Simulation summary

DFT (PBEsol) run on SrBe2P2 in P-3m1 finished: single-crystal elastic constant C13 = 38.13 GPa, single-crystal elastic constant C33 = 181.3 GPa, single-crystal elastic constant C44 = 44.83 GPa, Hill-averaged Poisson ratio = 0.223, longitudinal wave velocity of the polycrystalline aggregate = 6.825 km/s, S-wave velocity of the polycrystalline material = 4.074 km/s
r2SCAN meta-GGA run on Al2CTe in I-42d finished: single-crystal elastic constant C13 = 75.82 GPa, single-crystal elastic constant C33 = 135.4 GPa, single-crystal elastic constant C44 = 87.28 GPa, Hill-averaged Poisson ratio = 0.243, longitudinal wave velocity of the polycrystalline aggregate = 6.394 km/s, S-wave velocity of the polycrystalline material = 3.728 km/s
DFT (PBEsol) run on VPd2Ag in P4/mmm finished: single-crystal elastic constant C13 = 141.8 GPa, single-crystal elastic constant C33 = 243.5 GPa, single-crystal elastic constant C44 = 84.72 GPa, Hill-averaged Poisson ratio = 0.332, longitudinal wave velocity of the polycrystalline aggregate = 5.034 km/s, S-wave velocity of the polycrystalline material = 2.524 km/s
DFT (PBEsol) run on VRuNi in P-6m2 finished: single-crystal elastic constant C13 = 197.5 GPa, single-crystal elastic constant C33 = 401.7 GPa, single-crystal elastic constant C44 = 54.56 GPa, Hill-averaged Poisson ratio = 0.350, longitudinal wave velocity of the polycrystalline aggregate = 6.299 km/s, S-wave velocity of the polycrystalline material = 3.028 km/s
DFT (PBEsol) run on Ba3S2Te in P-3m1 finished: single-crystal elastic constant C13 = 30.63 GPa, single-crystal elastic constant C33 = 61.44 GPa, single-crystal elastic constant C44 = 32.02 GPa, Hill-averaged Poisson ratio = 0.265, longitudinal wave velocity of the polycrystalline aggregate = 3.864 km/s, S-wave velocity of the polycrystalline material = 2.186 km/s
DFT (PBEsol) run on Ca2LaY in P4mm finished: single-crystal elastic constant C13 = 20.16 GPa, single-crystal elastic constant C33 = 34.58 GPa, single-crystal elastic constant C44 = 18.62 GPa, intraband plasma frequency ω_p (isotropic average) = 2.328 eV, in-plane Drude plasma frequency = 2.271 eV, free-carrier plasma energy in the c direction = 2.436 eV
DFT-LDA run on ordered ScSe0.5S0.5 in R-3m finished: single-crystal elastic constant C13 = 80.94 GPa, single-crystal elastic constant C33 = 166.3 GPa, single-crystal elastic constant C44 = 85.99 GPa, Hill-averaged Poisson ratio = 0.272, longitudinal wave velocity of the polycrystalline aggregate = 6.293 km/s, S-wave velocity of the polycrystalline material = 3.523 km/s
DFT (PBEsol) run on Cu2Co2PtNi in P4/mmm finished: single-crystal elastic constant C13 = 177.6 GPa, single-crystal elastic constant C33 = 238.0 GPa, single-crystal elastic constant C44 = 143.8 GPa, largest local spin magnetic moment μ_spin = 1.724 Bohr magnetons, Hill-averaged Poisson ratio = 0.304, longitudinal wave velocity of the polycrystalline aggregate = 5.339 km/s
DFT (PBEsol) run on ZnAgCu in P3m1 finished: single-crystal elastic constant C13 = 88.55 GPa, single-crystal elastic constant C33 = 210.3 GPa, single-crystal elastic constant C44 = 35.80 GPa, intraband plasma frequency ω_p (isotropic average) = 8.646 eV, in-plane Drude plasma frequency = 8.399 eV, free-carrier plasma energy in the c direction = 9.119 eV
HSE06 hybrid DFT run on ScZr3 in P-6m2 finished: single-crystal elastic constant C13 = 50.93 GPa, single-crystal elastic constant C33 = 141.0 GPa, single-crystal elastic constant C44 = 46.78 GPa, Hill-averaged Poisson ratio = 0.256, longitudinal wave velocity of the polycrystalline aggregate = 5.216 km/s, S-wave velocity of the polycrystalline material = 2.986 km/s
DFT (PBEsol) run on InAl2PAs2 in I-4m2 finished: single-crystal elastic constant C13 = 54.76 GPa, single-crystal elastic constant C33 = 99.73 GPa, single-crystal elastic constant C44 = 45.99 GPa, Hill-averaged Poisson ratio = 0.284, hardness (Vickers, empirical estimate) = 5.393 GPa, longitudinal wave velocity of the polycrystalline aggregate = 5.380 km/s
DFT (PBEsol) run on Mg2Cd3ZnS6 in P-4m2 finished: single-crystal elastic constant C13 = 54.90 GPa, single-crystal elastic constant C33 = 77.32 GPa, single-crystal elastic constant C44 = 28.00 GPa, Hill-averaged Poisson ratio = 0.358, longitudinal wave velocity of the polycrystalline aggregate = 4.780 km/s, S-wave velocity of the polycrystalline material = 2.248 km/s